When a neutral C atom on Si's site in clean Si(001)-2×1, calculated in a cell of four dimers (1.18 nm² cell) is calculated with r2SCAN+rVV10 (remark: its k-points omit Γ, so the gap may be too wide), the E_HOMO (vs. vacuum), C in the first subsurface atomic layer is -5.11 eV and the slab LUMO energy with C in the second atomic layer, vacuum-referenced is -4.72 eV.

When the gas-phase adduct of Ni(NH₂)Cl with NH₃ preceding protonolysis to Ni(NH₂)₂ and HCl (S = 1) is calculated with ωB97X-D3(BJ), the nickel–chlorine distance for the bond that the reaction cleaves is 2.16 Å, the Mayer bond order (MBO) of the Ni–Cl bond cleaved during the reaction is 0.89, the hydrogen–nitrogen distance for the bond that the reaction cleaves is 1.02 Å, the Mayer bond order (MBO) of the H–N bond cleaved during the reaction is 0.98, the Ni-N bond distance (bond that forms during the reaction) is 2.09 Å and the Mayer bond index of the Ni-N bond that the reaction creates is 0.38.

When the aqueous cleavage of the Si-Sb bond of SiH2(OH)-SbH2 (a cluster model of antimony-doped silicon) by HF2⁻ with NH4⁺ (associative route in 1 M pre-associated etchant with 3 extra explicit solvent waters) is calculated with LC-ωPBE-D3(BJ)/SMD//B3LYP-D4 (remark: this method missed its lab check; the change with temperature is unreliable), the log10 of the Eyring rate constant per bond (s⁻¹) at 80 °C and 1 M preassociated etchant is 4.3.

When SiMe3(NMe2) adsorbed on Ge(111), with one Cl on each top Ge atom (molecularly adsorbed at 0.80 per nm²) is calculated with HSE06-D3//r2SCAN+rVV10 (remark: not checked against measurements), the electronic adsorption energy ΔE_ads, exothermic negative is -0.50 eV.

We ran r2SCAN meta-GGA on a Ge substitutional on Cd in CdTe (lowest formation energy configuration for each q) (remark: not checked against measurements) and found that its (0/+) thermodynamic transition level above the valence band edge is 0.51 eV, its ∂(ε(+1/0) − E_VBM)/∂P is 20 meV/GPa and its rate of change with pressure of E_C − E_T for the (+1/0) level is 59 meV/GPa. Measurements on CdTe (F-43m) find a defect level below the conduction band of 0.95 eV (for Ge, deep donor, Cd site).

We ran DFT (PBEsol) on atomic site-swapping disorder in orthorhombic TiSi (No. 62) (LRO parameter η = 0.90 (η = 1 perfectly ordered, η = 0 random), spins initialized parallel) (remark: relaxed without spin) and found that its shortest Si–Si distance is 2.27 Å, its d_min(Si–Ti) is 2.40 Å and its shortest Ti–Ti distance is 2.42 Å.

When an Y–H defect pair (Y(Zr)–Hᵢ) in monoclinic ZrO₂ (charge +1, spin 1/2, about C1 symmetry, nucleus: O with 3 Zr at 2.14 to 2.17 Å and 1 O at 2.31 Å, 2.31 Å from the atom with the most spin) is calculated with HSE06 hybrid DFT (remark: a lower, rearranged state exists), the integrated p spin density inside the atomic PAW sphere is 0.368 electrons.

When one H2O molecule in La₂Si₂O₇ glass is calculated with transition-state theory on r2SCAN+rVV10 (remark: not checked against measurements; a learned potential made the glass; may hold only below about 10^-4 Pa; for the intact gas, which may also react with the glass; uncertain by an order of magnitude or more; a real film may be far more permeable; in some cells what the saddle joins is unconfirmed, or the barrier is only a lower bound for its path, or a lower path may be missing), the log₁₀[P/(mol m⁻¹ s⁻¹ Pa⁻¹)] for the dilute gas at 25 °C, 5-cell median is -29.5.

When an In atom (bonded to 4 O and 1 H; to 5 O without the defect; 2.03 Å from the defect) at an O vacancy with one H 2.3 Å away (charge -1; as H on metal; the missing O was bonded to 4 In; the metals nearest to the vacant site are Ga at 1.6 Å, In at 2.2 Å, In at 2.3 Å, In at 2.6 Å and In at 3.7 Å) in amorphous In-Ga oxide (In:Ga = 3:1) is calculated with LAK on r2SCAN geometries (remark: such values missed their lab check, which had only other elements; a learned potential made the glass; it may ionize in a larger cell; metals trap two of the electrons, and in HSE06 such forms are almost never as stable as charge +1), the C_Q(¹¹⁵In) is 284 MHz.

We ran PBEsol on HSE06 geometries on a Ba–vacancy defect pair (Ba(Hf)–V(O)) in monoclinic HfO₂ (No. 14) (charge -1, spin 1/2, on the O site with 3 Hf at a mean 2.08 Å, about C1 symmetry, nucleus: Hf with 6 O at 2.07 to 2.19 Å, with the most spin) (remark: hardly checked against measurements for such a metal; the orbital term is left out, and may be large; the isotropic part lacks core polarization) and found that its A_iso(¹⁷⁷Hf) is 232 MHz and its ¹⁷⁷Hf dipolar HFC A_dip (A∥ = A_iso + 2A_dip) is 15.1 MHz.

When Os migration by the vacancy mechanism in ZrN (Fm-3m) (on N's site, paired with a vacancy of N) is calculated with r2SCAN meta-GGA, the net Bader charge of the Os atom in the transition state is -1.65 e, the magnetic moment of Os at the transition state is 0 μ_B, the relaxation volume at the saddle point is 24.4 Å^3, the shortest Os–N separation in the transition-state geometry is 2.08 Å and the shortest Os–Zr separation in the transition-state geometry is 2.43 Å.

We ran rev-vdW-DF2 on an ordered monolayer of the carboxylic acid C12H24O2 (R-COOH → RCOO* + H*, R = undecyl, H* on a surface anion) on bare wurtzite ZnO(10-10) (3.98 molecules per nm², 2 per cell) (remark: this kind of calculation missed its lab check; such tilts were far too large) and found that its mean θ_tilt (tail axis to surface normal) is 46.5 °.